Computed values

trigonal SrLaZn₂Si₂ in No. 164 was studied in PBEsol+SOC (remark: doubtful: the average over energy may be far from the value at the Fermi level itself, and can even change the other way), where its density of states within about 0.2 eV of the Fermi level equals 0.429 states/eV per atom. Within TPSS, orthorhombic Si₃C in No. 44 (-4.5% biaxial strain in (001), no Poisson relaxation) is found to have a density of states within about 0.2 eV of the Fermi level of 0.196 states/eV per atom. Within v2-sregTM, orthorhombic Ca₂CuNiIn₄ in No. 38 is found to have a density of states within about 0.2 eV of the Fermi level of 0.398 states/eV per atom. NbMoSe2Te2 in P3m1 was studied in vdW-DF, where its density of states within about 0.2 eV of the Fermi level equals 0.598 states/eV per atom and its largest spin moment on one atom equals 0.001 μB. Within optB88-vdW, triclinic Ti₅Cr in No. 2 is found to have a density of states within about 0.2 eV of the Fermi level of 1.298 states/eV per atom. trigonal SrCdZn₂Si₂ in No. 164 was studied in HSE06 hybrid DFT, where its density of states within about 0.2 eV of the Fermi level equals 0.127 states/eV per atom, its shear modulus (Hill average) equals 16.61 GPa, its Young's modulus (Hill average) equals 45.47 GPa, its elastic constant C11 equals 141.7 GPa, its elastic constant C12 equals 45.78 GPa and its elastic constant C13 equals 28.36 GPa. monoclinic NaO₂F₂ in No. 12 was studied in DFT-LDA, where its density of states within about 0.2 eV of the Fermi level equals 0.369 states/eV per atom. Within HSE06 hybrid DFT, monoclinic Mg₂CoZn₂In in No. 12 is found to have a density of states within about 0.2 eV of the Fermi level of 0.323 states/eV per atom.